First-principles data

Crystal & Method & Result & experimental value \\
\hline
weberite-type La$_{3}$TaO$_{7}$ & B3LYP & calculated band gap 5.42 eV & band gap = 4.6 eV (orthorhombic weberite) \\
alpha-SnO & r2SCAN & mass density 6.25 g/cc; cohesive energy (E$_{coh}$) 4.41 eV atom⁻¹ & density = 6.446 g/cm³ (tetragonal, 273 K), cohesive energy = 4.3188 eV per atom (tetragonal, 0 K) \\